MACE-MPA-0 (machine-learned potential) run on YLuO3 (R32), neutral O vacancy (site 1 of 2), 30-atom cell, from the pure elements finished: defect formation enthalpy ΔHf = 6.53 eV
GGA-PBEsol run on Zn3In2Te6 (P3m1) finished: theoretical ε(lowest unoccupied) − ε(highest occupied) = 0.000 eV
PBE+D3(BJ) run on LiF (Fm-3m), neutral F vacancy, 32-atom cell finished: total magnetic moment per cell = 1 μB, maximum spin magnetic moment on a single atom = 0.137 μB
r²SCAN+D3(BJ) run on tetragonal BaO2 (I4/mmm), F substituting for O, 25% F finished: total magnetic moment per cell = 1 μB, maximum spin magnetic moment on a single atom = 0.511 μB
GGA-PBEsol run on TiCaSiO5 (C2/c, #15) finished: cell parameter a = 6.565 Å, length of lattice vector b = 8.682 Å, unit-cell parameter c = 7.041 Å
GGA-PBE run on TiPdGe (P31m), neutral Ge vacancy (next to 6 Pd and 3 Ti), 27-atom cell, from the pure elements (remark: doubtful: it includes the strain energy of another functional's geometry) finished: defect formation enthalpy ΔHf = 0.48 eV
GGA-PBEsol run on YNbO4 (P21), (100) surface, 15.3 Å film finished: conduction band minimum below the vacuum level = 4.17 eV
optB88-vdW run on ordered W0.5Mo0.5Te2 (P-6m2, #187), neutral Mo self-interstitial (Mo_i), 24-atom cell, from the pure elements (remark: doubtful: it includes the strain energy of another functional's geometry) finished: defect formation enthalpy ΔHf = 3.07 eV
MACE-MPA-0 (machine-learned potential) run on NiPtGeSi (P4mm, #99) finished: second-order elastic constant C44 = 47.25 GPa, Poisson's ratio (Voigt–Reuss–Hill average) = 0.351
GGA-PBE run on Li2Te, (111)-oriented film, about 11 Å thick, with Na for the outermost Li finished: conduction band minimum below the vacuum level = 1.12 eV
r²SCAN run on NbTa2Hf2C5 (Cm, #8) finished: near-Fermi-level density of states (DOS, window half-width ≈ 0.4 eV) = 0.257 states/eV per atom
GGA-PBEsol run on IrMn3, (0001)-oriented film, about 8 Å thick, with Al for the outermost Mn finished: near-Fermi-level density of states (DOS, window half-width ≈ 0.2 eV) = 0.923 states/eV per atom